Simulation summary

* Sc₂InS in R3̄m: MACE-MPA-0 (machine-learned potential) lowest optical phonon at the zone centre (negative if imaginary) 104.8 cm⁻¹
* Cs₂SnCl₅Br in I4mm: PET-MAD-S 1.6 (machine-learned potential) lowest optical phonon at the zone centre (negative if imaginary) 46.06 cm⁻¹
* Sr2LaWO6 in C2/m: CHGNet 0.3.0 (machine-learned potential) lowest optical phonon at the zone centre (negative if imaginary) 33.23 cm⁻¹
* C2As2F12N2Te4 in P21/c: HSE06+D3(BJ) lowest optical phonon at the zone centre (negative if imaginary) 21.70 cm⁻¹
* CsFeF₆ in R3̄m: DFT-PBEsol lowest optical phonon at the zone centre (negative if imaginary) -43.66 cm⁻¹
* Cs₂InCrCl₆ in Fm3̄m: DFT-PBEsol (remark: not the ground state) lowest optical phonon at the zone centre (negative if imaginary) 32.95 cm⁻¹
* Mn3WO8 in P2: SevenNet-l3i5 (machine-learned potential) (remark: not the ground state) lowest optical phonon at the zone centre (negative if imaginary) 121.2 cm⁻¹
* C₈H₈N₂O₂ in C2/c, pressurized to 3 GPa: r2SCAN+D3(BJ) lowest optical phonon at the zone centre (negative if imaginary) 93.80 cm⁻¹
* TaRhCoPt in Pmmm: DFT-PBEsol lowest optical phonon at the zone centre (negative if imaginary) 107.2 cm⁻¹
* CaMn₂NP in Cmcm: MACE-MPA-0 (machine-learned potential) lowest optical phonon at the zone centre (negative if imaginary) 136.5 cm⁻¹
* BST50 in P4mm, under biaxial strain of -0.8% in the (001) plane: DFT-PBEsol lowest optical phonon at the zone centre (negative if imaginary) 89.29 cm⁻¹, mean electronic relative permittivity 6.181, long-wavelength refractive index (mean over directions) 2.486, birefringence (extraordinary less ordinary index) -0.116 [lab value: Ba0.5Sr0.5TiO3 (alloy, Pm-3m): electronic permittivity 5.48 (298 K, square of refractive index, film deposited at 50% OMR, refractive index squared), refractive index 2.45 (film, at 470 nm, 298 K)]
* Ti₂WHf₃ in P4/mmm: DFT-PBEsol lowest optical phonon at the zone centre (negative if imaginary) 59.64 cm⁻¹
* Zr₂Ta₂C₃ in C2/m: PET-OMat-S (machine-learned potential) lowest optical phonon at the zone centre (negative if imaginary) 127.4 cm⁻¹
* BaAs2O4 in R-3m: MACE-MPA-0+D3(BJ) (machine-learned potential) lowest optical phonon at the zone centre (negative if imaginary) -201.3 cm⁻¹
* CaBi₂NbO₆ in R3: SevenNet-l3i5 (machine-learned potential) lowest optical phonon at the zone centre (negative if imaginary) 67.37 cm⁻¹
* Cr2Ta2C3 in C2/m: DFT-PBEsol lowest optical phonon at the zone centre (negative if imaginary) 134.0 cm⁻¹
* CrFe₂Pt in I4̄m2: DFT-PBEsol (remark: doubtful) lowest optical phonon at the zone centre (negative if imaginary) 153.2 cm⁻¹
* Ir₂PbB₂ in I4/mmm: PET-OMAD-S (machine-learned potential) lowest optical phonon at the zone centre (negative if imaginary) 52.60 cm⁻¹
* CuPd4Se in C2/m: MACE-MPA-0 (machine-learned potential) lowest optical phonon at the zone centre (negative if imaginary) -39.10 cm⁻¹
* PdAu₂Sn₄ in R3̄m: PET-OMat-S (machine-learned potential) lowest optical phonon at the zone centre (negative if imaginary) 23.24 cm⁻¹
* CoNi₂Pd₂ in I4/mmm: MACE-MPA-0 (machine-learned potential) lowest optical phonon at the zone centre (negative if imaginary) 99.32 cm⁻¹
* Mg3Cu3P4 in P-43m: PET-OMat-S (machine-learned potential) lowest optical phonon at the zone centre (negative if imaginary) 71.71 cm⁻¹
* Ta₂Ru₃CrN₆ in C2/m: PET-OMat-S (machine-learned potential) lowest optical phonon at the zone centre (negative if imaginary) -183.7 cm⁻¹
* LaScGeN₂O₂ in P3m1: DFT-PBEsol lowest optical phonon at the zone centre (negative if imaginary) 85.92 cm⁻¹